First-principles data

r2SCAN gives Ba2CdAsBi (100) (Cmc2_1, no. 36) (4.7 Å thick) an EA of 1.39 eV.

PBEsol predicts that wolframite-type MgWO4 (001) (7.4 Å thick) has an EA of 4.12 eV.

HSE06 gives Ba2Se3 (001) (P-1, no. 2) (13.0 Å thick) an EA of 2.16 eV.

HSE03 predicts that LaAuS2 (010) (C2/m, no. 12) (9.2 Å thick) has an EA of 3.27 eV.